Calculated properties

compound; symmetry; system; method; remark; result; measured
BaSrZr2O6; Pmm2; +0.75% biaxial strain in the (001) plane; DFT (PBEsol); doubtful; hole mass (harmonic mean over directions) 1.281 m_e; -
titania (TiO2); P3121; uniaxial [11-20] strain of +1%; GFN1-xTB (tight binding); doubtful; hole mass (harmonic mean over directions) 2.614 m_e; unstrained TiO2 (anatase, I41/amd): hole mass 0.8 m_e
MgSb2TiS6; R3; -; vdW-DF-cx; -; hole mass (harmonic mean over directions) 0.630 m_e; -
YIn3O6; R3; -; r2SCAN+rVV10; doubtful; hole mass (harmonic mean over directions) 3.126 m_e; -
Sr3Hf2SnO9; P4/mmm; -; LAK; -; hole mass (harmonic mean over directions) 1.357 m_e; -
Ba3AsPO8; R3m; uniaxial [0001] strain of +1.5%; DFT (r2SCAN); -; "hole mass (harmonic mean over directions) 2.785 m_e; energy relative to the unstrained cell 1.122 meV/atom; uniaxial stress, positive in tension 1.761 GPa"; -
perovskite potassium trifluorozincate; -; +2% strain along the [001] axis, no transverse cell relaxation; PBE+D3; doubtful; hole mass (harmonic mean over directions) 1.125 m_e; -
potassium tetrabromoplatinate (K2PtBr4); P4/mmm; under biaxial strain of +2.4% in the (001) plane; DFT (PBEsol); doubtful; hole mass (harmonic mean over directions) 3.570 m_e; -
NaZnCO3F; P-6m2; -; DFT (LDA); doubtful; hole mass (harmonic mean over directions) 2.459 m_e; -
Hf2ZrS3Se3; P3m1; under biaxial strain of +0.75% in the (0001) plane; rev-vdW-DF2; doubtful: the gap is so narrow that the bands may be inverted; hole mass (harmonic mean over directions) 0.251 m_e; -
In2GaAlS6; R3; -; DFT (PBE); -; hole mass (harmonic mean over directions) 0.661 m_e; -
Li2TiWO6; R3; -; DFT (PBEsol); -; hole mass (harmonic mean over directions) 1.881 m_e; -
MgSn3O4; P4mm; in the unit cell of CdSn3O4; PBE+D3(BJ); -; hole mass (harmonic mean over directions) 1.081 m_e; -
Ba2LaTaO6; R-3; uniaxial [0001] strain of -0.75%; DFT (PBE); doubtful; hole mass (harmonic mean over directions) 1.991 m_e; -
RbLaS2; R-3m; uniaxial [0001] strain of -0.8%; DFT (PBEsol); -; "hole mass (harmonic mean over directions) 0.742 m_e; energy relative to the unstrained cell 0.328 meV/atom; uniaxial stress, positive in tension -0.400 GPa"; -
YSb2BN4; Cm; at 6 GPa; AM05; -; hole mass (harmonic mean over directions) 0.700 m_e; -
CsLuC2O6; C2/c; uniaxial [100] strain of +2%; r2SCAN+D4; doubtful; hole mass (harmonic mean over directions) 2.963 m_e; -
ScInN2; P3m1; at a pressure of 5 GPa; TASK; doubtful; hole mass (harmonic mean over directions) 0.710 m_e; -
BaPbHfZrO6; Pmmm; uniaxial [010] strain of +2%; DFT (PBEsol); doubtful; hole mass (harmonic mean over directions) 1.524 m_e; -
wurtzite cadmium sulphide; P63mc; shear strain of +4.5% between the [11-20] and [0001] directions; DFT (PBE); -; "hole mass (harmonic mean over directions) 0.342 m_e; energy relative to the unstrained cell 2.459 meV/atom; shear stress 0.671 GPa"; unstrained CdS (wurtzite, P63mc): hole mass 0.8 m_e
Pb2AsTaO6; Pmm2; in the unit cell of Pb2SbTaO6; DFT (PBE); doubtful; hole mass (harmonic mean over directions) 0.785 m_e; -
Sr2ZrTiO6; Amm2; -; LDA+U; doubtful; hole mass (harmonic mean over directions) 1.394 m_e; -
Sc2GaAlO6; P-6m2; -; DFT (PBEsol); -; hole mass (harmonic mean over directions) 1.119 m_e; -
MgGeNP; P3m1; +2% strain along the [11-20] axis, no transverse cell relaxation; optB88-vdW; -; hole mass (harmonic mean over directions) 0.326 m_e; -
InGaAl2O6; R3; -; WC; -; hole mass (harmonic mean over directions) 1.814 m_e; -
TaNb3N4; C2; +0.75% shear strain between [100] and [001]; DFT (PBE); doubtful: the k-points may have missed a band edge, or a crossing of bands; hole mass (harmonic mean over directions) 0.809 m_e; -
LaLuTaNbO8; P2; +1% biaxial strain in the (010) plane; LAK; -; hole mass (harmonic mean over directions) 1.975 m_e; -
cubic perovskite BTO; -; uniaxial [110] strain of +0.5%; vdW-DF-C09; doubtful; hole mass (harmonic mean over directions) 1.106 m_e; -
Sn2ZrTiO6; Amm2; -; DFT (PBEsol); doubtful; hole mass (harmonic mean over directions) 0.549 m_e; -
BaCd2PAs; P4mm; -; DFT (PBE); -; "hole mass (harmonic mean over directions) 0.333 m_e; elastic constant C11 78.98 GPa; elastic constant C12 14.40 GPa; elastic constant C13 24.81 GPa; elastic constant C33 61.56 GPa"; -
HfSnO4; P21/m; -; DFT (PBE); doubtful; hole mass (harmonic mean over directions) 1.678 m_e; -
Si5GeN8; Cc; under biaxial strain of +2% in the (001) plane; DFT (r2SCAN); -; "hole mass (harmonic mean over directions) 1.306 m_e; mean in-plane stress, positive in tension 9.440 GPa"; -